Computed values

crystal & space group & system & method & remark & ΔE$_{sub}$ [eV] \\
\hline
Ca$_2$Ru$_3$O$_8$ (calcium ruthenium oxide) & P1, #1 & N substitutional on O (N$_{\mathrm{O}}$) (site 7 of 8), 1 of 16 replaced & r2SCAN & - & 2.8 \\
dinickel germanide & P6$_3$/mmc, #194 & Be substitutional on Ni (Be$_{\mathrm{Ni}}$) (14-fold site), 1 of 24 replaced & r2SCAN & - & 0.2 \\
Sr-Ag-Al compound SrAg$_2$Al$_5$ & Immm, #71 & Cd substitutional on Ag (Cd$_{\mathrm{Ag}}$), 1 of 8 replaced & BEEF-vdW & doubtful: it includes the strain energy of another functional's geometry & 0.6 \\
Y-Mn-Co compound YMnCo$_4$ & F-43m, #216 & Cd substitutional on Mn (Cd$_{\mathrm{Mn}}$), 1 of 4 replaced & HSE06 & - & -0.4 \\
Hf$_5$Te$_4$ (hafnium telluride) & I4/m, #87 & Ba substitutional on Hf (Ba$_{\mathrm{Hf}}$) (12-fold site), 1 of 15 replaced & AM05 & doubtful: it includes the strain energy of another functional's geometry & 2.9 \\
Cr-Al compound CrAl$_5$ & C2/c, #15 & Mo substitutional on Cr (Mo$_{\mathrm{Cr}}$), 1 of 6 replaced & LDA & doubtful: it includes the strain energy of another functional's geometry & -0.9 \\
pyrite platinum pernitride & - & Zr substitutional on Pt (Zr$_{\mathrm{Pt}}$), 1 of 8 replaced & PBEsol & - & -1.9 \\
Hf$_3$Zr$_3$CN$_3$ & Cm, #8 & vanadium substitutional on Hf (next to 3 N), 1 of 9 replaced & MS-B86bl & doubtful: it includes the strain energy of another functional's geometry & 1.2 \\